compound; symmetry; case; theory; result
HfPtGe; P63mc; -; DFT-r2SCAN; "density 13.01 g/cm³; energy above competing phases 44 meV/atom; cohesive energy 6.33 eV/atom"
Sc₆WN₈; R3m, no. 160; -; DFT-r2SCAN; "density 5.28 g/cm³; cohesive energy 6.50 eV/atom"
BaSr₂In₆O₁₂; P-6, no. 174; -; DFT-r2SCAN; "density 6.91 g/cm³; energy above competing phases 18 meV/atom; cohesive energy 4.76 eV/atom"
CsCuMgTe₂; I-4m2, no. 119; -; r²SCAN+rVV10; "density 5.12 g/cm³; energy above competing phases 13 meV/atom; cohesive energy 3.25 eV/atom"
TiTaSb₃S₄; P1, no. 1; -; r²SCAN+D4; "density 5.51 g/cm³; energy above competing phases 51 meV/atom; states at Fermi level 0.29 per eV per atom"
VAl₄; P2₁/m, no. 11; NSP calculation; DFT-r2SCAN; "density 3.43 g/cm³; cohesive energy 4.00 eV/atom; states at Fermi level 0.26 per eV per atom"
La₂MgSi₂; P4/mbm, no. 127; -; DFT-r2SCAN; "density 4.66 g/cm³; energy above competing phases -53 meV/atom; cohesive energy 4.51 eV/atom; states at Fermi level 0.37 per eV per atom"
LuSc₂₂MoSe₂₄S₂₄; P1, no. 1; -; DFT-r2SCAN; "density 4.20 g/cm³; energy above competing phases 90 meV/atom; cohesive energy 4.84 eV/atom"
Zr₃Fe₃SiP₂; P-62m, no. 189; NSP calculation; DFT-r2SCAN; "density 6.97 g/cm³; cohesive energy 5.54 eV/atom; states at Fermi level 0.593 per eV per atom"
K₃GaWN₄; Pnna, no. 52; -; DFT-r2SCAN; "density 4.22 g/cm³; energy above competing phases 116 meV/atom; cohesive energy 4.10 eV/atom"
Zr₃SnC; Pm-3m, no. 221; -; DFT-r2SCAN; "density 7.07 g/cm³; energy above competing phases 175 meV/atom; cohesive energy 6.21 eV/atom; states at Fermi level 0.72 per eV per atom"
TbCo₂P; Pnma, no. 62; NSP calculation; DFT-r2SCAN; "density 9.12 g/cm³; states at Fermi level 0.803 per eV per atom"
K₃GdSc₂O₆; C2/m, no. 12; -; DFT-r2SCAN; "density 4.36 g/cm³; energy above competing phases 21 meV/atom; cohesive energy 5.61 eV/atom"
Li₂TiTeO₆; Pnn2, no. 34; -; DFT-r2SCAN; "density 4.54 g/cm³; energy above competing phases -15 meV/atom"
V₃Ru₂Au₂; I4/mmm, no. 139; -; DFT-r2SCAN; "density 11.98 g/cm³; energy above competing phases 75 meV/atom; cohesive energy 4.97 eV/atom; states at Fermi level 0.63 per eV per atom"
ReNi2; Immm; -; DFT-r2SCAN; "density 14.28 g/cm³; energy above competing phases 61 meV/atom; cohesive energy 5.61 eV/atom; states at Fermi level 0.42 per eV per atom"